Relaxed structures from a DFT study of As on In's site at the P core of the 90° Shockley partial in InP (F-43m)

They can include metastable forms and reference structures, such as a clean host or a free molecule. Learned potentials proposed many of the starting structures, and made any amorphous part.

The defect in the dipole's cell (AsIn287P288), relaxed in r2SCAN:
576
Lattice="20.4103 -20.5032 0.021 22.9027 20.5032 -0.0398 0 0 16.707" pbc="T T T"
In 23.633 -16.664 0.014
In 18.727 -13.221 0.011
P 11.421 -10.685 0.025
P 18.684 -10.663 0.007
P 21.128 -7.257 0.001
In 30.656 -6.505 0.01
In 8.948 -6.399 0.024
P 8.852 -3.837 0.027
In 3.966 -2.996 0.016
P 3.584 -0.447 0.048
In 1.144 0.424 0.001
P 15.015 3.114 -0.009
In 17.39 3.924 -0.004
P 31.928 6.262 0.041
P 24.609 6.412 -0.011
P 17.444 6.467 0.005
In 27.04 7.236 -0.002
In 34.324 7.23 -0.005
In 19.837 7.305 -0.007
P 12.651 9.814 -0.011
P 27.06 9.802 -0.006
P 19.837 9.857 0.007
In 29.484 10.642 0.011
In 15.031 10.691 0.039
In 22.238 10.702 -0.008
P 29.442 13.213 -0.009
P 22.177 13.26 -0.006
In 17.346 14.118 0.032
In 24.586 14.098 -0.014
P 24.455 16.657 -0.025
In 19.593 17.53 0
P 37.617 -3.82 0.075
In 8.18 0.431 0.077
In 31.957 3.649 0.05
P 14.968 13.246 0.105
In 32.968 -2.993 0.249
In 14.547 0.605 0.198
P 32.613 -0.435 0.539
In 12.067 0.605 1.482
P 12.75 -3.733 1.938
P 30.236 -0.603 1.936
In 12.666 -6.316 2.036
P 22.936 -0.424 2.049
P 36.075 -0.32 1.992
In 25.393 0.427 1.985
P 11.44 3.045 2.028
P 25.739 2.976 2.048
In 28.219 3.771 2.049
In 9.076 7.3 2.039
P 22.869 20.063 2.043
P 17.65 -17.486 2.104
In 20.06 -16.644 2.104
P 19.931 -14.089 2.098
P 27.096 -14.055 2.07
In 15.079 -13.232 2.107
In 22.334 -13.241 2.094
P 15.052 -10.661 2.097
P 22.286 -10.686 2.089
P 29.458 -10.666 2.076
In 31.868 -9.866 2.093
In 10.216 -9.794 2.12
In 17.477 -9.806 2.098
In 24.684 -9.828 2.088
P 24.701 -7.277 2.083
P 31.839 -7.332 2.097
P 10.229 -7.202 2.108
P 17.513 -7.242 2.1
In 19.94 -6.393 2.091
In 27.102 -6.439 2.081
P 27.177 -3.891 2.064
P 5.221 -3.839 2.115
P 20.083 -3.833 2.093
In 29.568 -3.061 2.059
In 22.511 -2.963 2.073
In 15.275 -2.928 2.059
In 36.384 -2.933 2.146
P 15.9 -0.439 2.114
In 4.785 0.427 2.142
In 18.273 0.439 2.101
In 40.872 0.467 2.053
P 33.35 2.704 2.123
P 4.404 2.972 2.079
P 18.515 2.996 2.08
In 35.716 3.8 2.092
In 6.758 3.907 2.051
In 20.912 3.866 2.076
In 13.8 3.96 2.053
P 28.269 6.347 2.07
P 21.008 6.424 2.081
P 35.566 6.366 2.076
P 13.851 6.49 2.083
In 30.718 7.158 2.128
In 16.251 7.3 2.092
In 23.415 7.279 2.077
P 16.238 9.846 2.111
P 23.437 9.839 2.081
P 30.721 9.757 2.092
In 18.628 10.701 2.092
In 25.852 10.681 2.08
P 25.809 13.245 2.077
P 18.567 13.256 2.098
In 20.96 14.105 2.082
In 28.228 14.099 2.081
P 20.823 16.662 2.071
In 23.216 17.511 2.06
In 34.179 -6.376 2.215
In 7.64 -2.938 2.15
P 7.234 -0.395 2.266
P 34.042 -3.813 2.385
As 33.782 0.306 2.407
P 12.327 -0.431 3.854
In 28.971 0.34 3.983
In 26.073 -2.983 4.149
In 11.633 -2.896 4.092
P 26.502 -0.455 4.09
P 39.698 -0.41 4.136
In 37.276 0.487 4.122
P 29.435 2.875 4.139
P 14.935 2.98 4.119
P 7.889 3.103 4.148
In 24.529 3.847 4.134
In 10.275 3.95 4.123
P 10.27 6.488 4.122
In 27.054 7.249 4.147
P 21.242 -17.52 4.196
In 23.637 -16.661 4.193
P 16.316 -14.071 4.194
P 23.519 -14.109 4.184
In 18.73 -13.227 4.188
In 25.91 -13.247 4.176
P 11.423 -10.707 4.197
P 18.688 -10.67 4.182
P 25.858 -10.7 4.175
In 28.253 -9.864 4.167
In 13.832 -9.779 4.179
In 21.099 -9.821 4.179
P 21.131 -7.264 4.175
P 28.241 -7.329 4.172
P 13.854 -7.191 4.157
In 30.649 -6.559 4.19
In 16.302 -6.365 4.185
In 23.537 -6.401 4.17
In 9.024 -6.263 4.196
P 30.601 -4.051 4.16
P 16.419 -3.799 4.191
P 23.666 -3.846 4.161
P 37.66 -3.827 4.18
P 9.06 -3.652 4.203
In 3.931 -3.007 4.191
In 18.886 -2.958 4.175
P 3.541 -0.461 4.177
P 19.347 -0.425 4.23
In 1.139 0.431 4.165
In 14.719 0.408 4.193
In 21.782 0.443 4.164
P 22.099 2.994 4.155
P 36.941 3.024 4.202
In 31.986 3.494 4.25
In 17.322 3.852 4.158
In 39.357 3.878 4.168
P 31.943 6.165 4.181
P 17.411 6.412 4.174
P 24.625 6.412 4.154
In 34.315 7.202 4.168
In 12.665 7.308 4.169
In 19.808 7.271 4.167
P 12.647 9.844 4.173
P 19.821 9.829 4.173
P 27.086 9.824 4.158
In 15.04 10.684 4.194
In 22.221 10.684 4.168
In 29.514 10.687 4.164
P 14.995 13.229 4.23
P 22.164 13.242 4.168
P 29.509 13.278 4.159
In 17.366 14.115 4.179
In 24.57 14.084 4.162
P 24.429 16.641 4.153
In 19.624 17.54 4.156
In 8.362 0.584 4.385
In 32.82 -2.935 4.52
P 32.095 -0.512 5.164
In 10.851 0.59 5.641
P 30.076 -0.687 6.04
In 22.511 -2.971 6.248
P 36.148 -0.469 6.178
P 22.943 -0.434 6.245
In 25.369 0.442 6.192
In 40.89 0.448 6.227
P 11.448 3.034 6.176
P 18.49 2.992 6.25
P 25.72 2.988 6.225
In 28.184 3.806 6.194
In 13.836 3.87 6.218
In 20.901 3.852 6.238
P 13.846 6.424 6.235
P 28.259 6.373 6.232
In 30.713 7.165 6.231
In 9.073 7.288 6.218
In 23.413 7.265 6.24
P 30.718 9.764 6.242
In 25.848 10.663 6.244
P 25.797 13.227 6.246
In 28.214 14.077 6.238
P 20.823 16.656 6.245
In 23.216 17.512 6.245
P 22.901 20.068 6.233
P 17.644 -17.505 6.302
In 20.052 -16.653 6.292
P 19.924 -14.097 6.282
P 27.093 -14.068 6.277
In 15.085 -13.217 6.279
In 22.328 -13.248 6.276
P 22.279 -10.693 6.271
P 29.453 -10.675 6.258
P 15.057 -10.65 6.265
In 31.856 -9.861 6.284
In 10.215 -9.795 6.276
In 17.481 -9.809 6.269
In 24.677 -9.837 6.262
P 24.687 -7.288 6.263
P 31.842 -7.328 6.291
P 10.226 -7.203 6.278
P 17.521 -7.249 6.26
In 27.087 -6.466 6.261
In 19.944 -6.397 6.262
In 12.661 -6.312 6.266
P 5.196 -3.869 6.267
P 27.133 -3.923 6.259
P 20.086 -3.841 6.254
P 12.731 -3.724 6.272
In 29.524 -3.168 6.251
In 36.492 -3.013 6.287
In 7.603 -2.942 6.263
In 15.235 -2.913 6.3
P 6.987 -0.451 6.304
In 4.622 0.417 6.298
In 18.113 0.447 6.304
P 4.393 2.975 6.265
In 35.677 3.847 6.302
In 6.761 3.888 6.258
P 21.002 6.414 6.252
P 35.576 6.406 6.264
In 16.234 7.281 6.259
P 16.231 9.832 6.277
P 23.431 9.826 6.253
In 18.625 10.683 6.258
P 18.569 13.237 6.256
In 20.96 14.099 6.257
In 34.222 -6.476 6.354
P 34.164 -3.941 6.431
P 15.652 -0.375 6.417
P 33.288 2.887 6.424
In 33.797 0.369 6.814
P 10.569 -0.448 8.011
In 29.041 0.408 8.173
In 37.35 0.397 8.23
In 28.279 -9.821 8.345
P 28.295 -7.272 8.349
P 13.883 -7.228 8.335
P 16.467 -3.838 8.347
P 23.658 -3.841 8.346
In 18.912 -2.977 8.347
In 26.065 -2.967 8.337
In 11.261 -2.916 8.26
P 19.336 -0.44 8.35
P 26.566 -0.439 8.256
P 39.752 -0.446 8.324
In 21.753 0.448 8.316
P 29.394 2.948 8.292
P 7.951 2.972 8.316
P 22.079 2.996 8.331
P 15.015 3.112 8.33
In 10.301 3.909 8.26
In 17.389 3.925 8.341
In 24.51 3.852 8.312
P 10.264 6.449 8.296
P 24.61 6.411 8.332
P 17.441 6.469 8.349
In 27.041 7.235 8.325
In 34.313 7.238 8.346
In 12.666 7.261 8.318
In 19.837 7.303 8.342
P 12.651 9.797 8.331
P 27.058 9.801 8.336
In 29.484 10.636 8.331
In 22.234 10.694 8.344
P 29.44 13.209 8.329
P 22.17 13.252 8.349
In 24.581 14.088 8.339
P 24.447 16.647 8.334
In 19.627 17.5 8.344
P 21.247 -17.526 8.381
In 23.636 -16.659 8.373
P 16.293 -14.088 8.373
P 23.526 -14.102 8.365
In 18.711 -13.236 8.369
In 25.908 -13.208 8.353
P 11.418 -10.678 8.375
P 18.675 -10.675 8.362
P 25.877 -10.662 8.352
In 13.839 -9.802 8.358
In 21.089 -9.822 8.357
P 21.122 -7.263 8.356
In 8.944 -6.391 8.365
In 16.324 -6.395 8.353
In 23.531 -6.4 8.351
In 30.699 -6.441 8.373
P 30.773 -3.887 8.354
P 37.677 -3.911 8.366
P 8.847 -3.832 8.363
In 3.958 -3.006 8.367
P 3.553 -0.461 8.429
In 1.133 0.422 8.395
In 8.188 0.4 8.361
P 36.907 2.939 8.373
In 31.878 3.752 8.406
In 39.312 3.856 8.352
P 31.895 6.334 8.365
P 19.831 9.856 8.353
In 15.04 10.652 8.375
P 14.992 13.196 8.424
In 17.378 14.048 8.356
In 14.553 0.604 8.546
In 33.179 -3.09 8.61
P 33.941 -0.635 9.262
In 12.043 0.626 9.768
P 35.991 -0.625 10.161
P 12.735 -3.71 10.293
P 29.988 -0.509 10.32
In 25.342 0.445 10.335
P 11.445 3.06 10.349
P 27.1 -14.078 10.427
In 22.327 -13.241 10.448
P 22.286 -10.686 10.442
P 29.45 -10.687 10.428
In 31.861 -9.906 10.436
In 24.684 -9.823 10.44
P 31.839 -7.376 10.441
P 24.708 -7.271 10.435
In 19.93 -6.404 10.445
In 27.109 -6.426 10.429
In 12.663 -6.297 10.39
P 27.203 -3.871 10.415
P 20.07 -3.842 10.448
In 29.603 -3.052 10.422
In 22.493 -2.967 10.427
In 15.266 -2.934 10.415
P 22.903 -0.425 10.409
In 40.84 0.441 10.442
P 4.42 2.966 10.435
P 18.507 2.999 10.433
P 25.707 2.988 10.402
In 35.543 3.708 10.434
In 28.17 3.807 10.4
In 6.779 3.881 10.375
In 20.91 3.865 10.429
In 13.808 3.964 10.388
P 35.514 6.31 10.424
P 21.006 6.425 10.435
P 28.249 6.377 10.421
P 13.853 6.491 10.428
In 9.076 7.28 10.38
In 16.254 7.293 10.443
In 23.418 7.273 10.428
P 23.434 9.835 10.436
P 30.709 9.806 10.436
In 25.853 10.672 10.43
P 25.805 13.237 10.431
In 20.958 14.093 10.443
In 28.227 14.085 10.427
P 20.82 16.649 10.441
In 23.213 17.503 10.423
P 22.845 20.052 10.429
P 17.648 -17.509 10.465
In 20.053 -16.65 10.464
P 19.924 -14.097 10.454
In 15.033 -13.271 10.458
P 15.034 -10.689 10.45
In 10.215 -9.777 10.464
In 17.46 -9.826 10.451
P 17.505 -7.258 10.454
P 10.227 -7.188 10.453
P 5.216 -3.851 10.466
In 36.501 -3.137 10.478
In 7.638 -2.963 10.49
P 15.861 -0.438 10.492
In 4.779 0.42 10.488
In 18.248 0.443 10.467
P 33.03 2.869 10.55
In 30.682 7.224 10.453
P 16.238 9.837 10.468
In 18.631 10.686 10.451
P 18.566 13.238 10.463
In 34.217 -6.543 10.57
P 7.244 -0.413 10.576
P 34.154 -4.014 10.736
In 32.295 0.406 10.915
P 12.186 -0.395 12.207
In 11.604 -2.901 12.448
In 28.8 0.404 12.369
In 37.044 0.414 12.425
In 10.319 3.957 12.448
P 21.257 -17.526 12.545
In 23.648 -16.66 12.54
P 16.285 -14.105 12.539
P 23.518 -14.11 12.535
In 25.909 -13.255 12.525
In 18.704 -13.248 12.538
P 11.421 -10.681 12.546
P 18.676 -10.688 12.533
P 25.854 -10.708 12.525
In 28.249 -9.878 12.519
In 13.832 -9.77 12.527
In 21.088 -9.832 12.53
P 21.126 -7.273 12.525
P 28.232 -7.342 12.519
P 13.854 -7.183 12.506
In 30.645 -6.611 12.529
In 16.304 -6.366 12.538
In 23.531 -6.405 12.518
In 9.022 -6.281 12.548
P 30.615 -4.096 12.489
P 16.415 -3.801 12.545
P 23.656 -3.85 12.508
P 9.05 -3.67 12.549
In 3.936 -3.017 12.547
In 18.882 -2.96 12.531
In 26.062 -2.99 12.494
P 3.555 -0.467 12.538
P 26.408 -0.444 12.465
P 39.545 -0.431 12.464
In 1.14 0.424 12.532
In 14.647 0.43 12.549
In 21.768 0.446 12.529
P 29.357 2.926 12.511
P 14.918 2.991 12.473
P 22.091 2.995 12.515
P 36.867 2.968 12.501
P 7.93 3.112 12.505
In 39.301 3.837 12.494
In 17.319 3.852 12.515
In 24.52 3.851 12.504
P 17.407 6.413 12.534
P 24.624 6.415 12.515
P 10.273 6.486 12.474
In 34.314 7.235 12.509
In 12.672 7.297 12.518
In 19.807 7.272 12.526
In 27.052 7.253 12.518
P 12.647 9.828 12.522
P 19.816 9.832 12.542
P 27.083 9.826 12.519
In 22.221 10.68 12.527
In 29.508 10.69 12.53
P 22.161 13.24 12.534
P 29.505 13.278 12.516
In 24.57 14.079 12.52
P 24.43 16.638 12.516
In 19.611 17.533 12.521
P 37.666 -3.876 12.604
P 19.333 -0.425 12.588
In 31.841 3.779 12.611
P 31.884 6.353 12.567
In 15.047 10.645 12.57
P 15.003 13.183 12.635
In 17.371 14.072 12.562
In 8.279 0.603 12.685
In 32.9 -3.14 12.794
P 32.181 -0.661 13.332
In 10.981 0.624 14.174
P 30.145 -0.672 14.257
P 17.636 -17.509 14.618
In 20.048 -16.659 14.625
P 19.917 -14.102 14.627
P 27.098 -14.073 14.625
In 22.321 -13.25 14.624
In 15.086 -13.214 14.625
P 22.276 -10.694 14.62
P 29.452 -10.685 14.609
P 15.057 -10.648 14.611
In 31.859 -9.88 14.633
In 10.218 -9.791 14.639
In 17.482 -9.81 14.62
In 24.674 -9.835 14.61
P 31.833 -7.351 14.639
P 17.523 -7.251 14.611
P 24.687 -7.284 14.61
P 10.227 -7.2 14.637
In 27.089 -6.459 14.607
In 19.946 -6.4 14.613
In 12.663 -6.312 14.618
P 5.208 -3.863 14.626
P 27.145 -3.91 14.591
P 20.087 -3.844 14.604
P 12.729 -3.719 14.617
In 29.545 -3.165 14.557
In 7.627 -2.976 14.622
In 22.512 -2.974 14.603
P 36.037 -0.461 14.593
P 22.934 -0.436 14.607
In 4.671 0.427 14.63
In 40.805 0.436 14.551
In 25.35 0.451 14.595
P 4.411 2.978 14.612
P 18.483 2.991 14.608
P 25.709 2.993 14.601
P 11.44 3.087 14.552
In 28.169 3.812 14.603
In 6.777 3.888 14.628
In 13.858 3.886 14.589
In 20.897 3.852 14.599
In 35.659 3.866 14.605
P 13.843 6.435 14.598
P 21.002 6.414 14.61
P 28.252 6.379 14.615
P 35.571 6.422 14.598
In 9.078 7.28 14.575
In 16.238 7.282 14.627
In 23.413 7.266 14.603
P 23.434 9.828 14.611
P 30.712 9.793 14.628
In 18.623 10.694 14.633
In 25.851 10.666 14.608
P 25.803 13.23 14.604
In 20.953 14.109 14.62
In 28.221 14.077 14.601
P 20.808 16.67 14.617
In 23.206 17.518 14.602
P 22.847 20.069 14.572
In 34.2 -6.469 14.731
In 36.443 -3.007 14.672
In 15.237 -2.91 14.653
P 7.075 -0.455 14.671
In 18.093 0.447 14.655
P 33.247 2.959 14.66
In 30.691 7.208 14.67
P 16.233 9.831 14.662
P 18.561 13.251 14.658
P 15.619 -0.366 14.757
P 34.113 -3.922 14.857
In 33.668 0.461 15.049
P 10.547 -0.469 16.447
In 11.275 -2.951 16.624
P 26.628 -0.449 16.602
In 29.154 0.34 16.575
In 37.294 0.492 16.593
P 21.241 -17.526 16.717
P 16.311 -14.062 16.717
P 23.52 -14.108 16.711
In 25.9 -13.214 16.701
P 25.861 -10.673 16.7
In 13.843 -9.804 16.707
In 21.097 -9.816 16.71
In 28.263 -9.846 16.696
P 28.256 -7.306 16.698
P 13.887 -7.231 16.682
In 16.327 -6.393 16.703
In 23.538 -6.399 16.703
P 30.66 -3.979 16.681
P 16.471 -3.837 16.695
P 23.67 -3.84 16.693
In 18.918 -2.977 16.699
In 26.08 -2.969 16.683
P 19.343 -0.441 16.687
P 39.692 -0.418 16.68
In 21.757 0.446 16.676
P 29.45 2.899 16.653
P 7.949 2.993 16.696
P 22.08 2.995 16.69
P 36.94 3.027 16.671
In 10.3 3.927 16.668
In 24.509 3.854 16.688
In 39.355 3.887 16.675
P 10.267 6.463 16.662
In 12.669 7.276 16.688
